Calculated properties

- the gas-phase dissociation MoCl3(NEt2) → MoCl3 + NEt2: ωB97M-V//ωB97X-D3(BJ) (remark: not checked against measurements) bond dissociation energy at 0 K 2.82 eV
- the gas-phase dissociation toluene → C7H7 (SMILES Cc1[c]cccc1) + H: PBE0-D3(BJ)//ωB97X-D3(BJ) (remark: not checked against measurements) bond dissociation energy at 0 K 4.64 eV
- OsBr + Br channel of gas-phase OsBr2 dissociation: ωB97M-V//ωB97X-D3(BJ) (remark: not checked against measurements; includes a large, rough spin-orbit shift) bond dissociation energy at 0 K 3.56 eV
- the gas-phase dissociation S(O)H → SO + H: ωB97M-V//ωB97X-D3(BJ) (remark: not checked against measurements) bond dissociation energy at 0 K 2.50 eV
- gas-phase dissociation GeH(NMe2) → Ge(NMe2) + H: B2GP-PLYP-D3(BJ)//ωB97X-D3(BJ) (remark: not checked against measurements) bond dissociation energy at 0 K 2.87 eV
- gas-phase dissociation SiH3(NHMe) → SiH3 + NHMe: ωB97M-V//ωB97X-D3(BJ) (remark: not checked against measurements) bond dissociation energy at 0 K 4.11 eV
- gas-phase dissociation Hf(NMe2)(OH)2 → Hf(OH)2 + NMe2: B2GP-PLYP-D3(BJ)//ωB97X-D3(BJ) (remark: not checked against measurements) bond dissociation energy at 0 K 3.84 eV
- SiI3 + Cl channel of gas-phase SiClI3 dissociation: PBE0-D3(BJ)//ωB97X-D3(BJ) (remark: not checked against measurements) bond dissociation energy at 0 K 4.18 eV
- the gas-phase dissociation SnCl2Br → SnClBr + Cl: CCSD(T)//ωB97X-D3(BJ) (remark: not checked against measurements) bond dissociation energy at 0 K 1.82 eV
- gas-phase dissociation GaMe(NEt2) → GaMe + NEt2: r²SCAN-D4//ωB97X-D3(BJ) (remark: not checked against measurements) bond dissociation energy at 0 K 1.54 eV
- AlCl2(NH3) + Cl channel of gas-phase AlCl3(NH3) dissociation: PBE0-D3(BJ)//ωB97X-D3(BJ) (remark: not checked against measurements) bond dissociation energy at 0 K 5.21 eV
- gas-phase dissociation GeF4(OMe2) → GeF3(OMe2) + F: B2GP-PLYP-D3(BJ)//ωB97X-D3(BJ) (remark: not checked against measurements) bond dissociation energy at 0 K 5.26 eV
- cleavage of the ZrCl3–NH2 bond in gas-phase ZrCl3(NH2): r²SCAN-D4//ωB97X-D3(BJ) (remark: not checked against measurements) bond dissociation energy at 0 K 4.12 eV
- FeS + S channel of gas-phase FeS2 dissociation: ωB97M-V//ωB97X-D3(BJ) (remark: not checked against measurements; a ground state's spin is unsure; spin-contaminated) bond dissociation energy at 0 K 2.94 eV
- gas-phase dissociation ZnMe(nBu) → Zn(nBu) + CH3: PBE0-D3(BJ)//ωB97X-D3(BJ) (remark: not checked against measurements) bond dissociation energy at 0 K 3.00 eV
- the gas-phase dissociation Ni(CO)(PH3) → Ni(PH3) + CO: B2GP-PLYP-D3(BJ)//ωB97X-D3(BJ) (remark: not checked against measurements) bond dissociation energy at 0 K 2.47 eV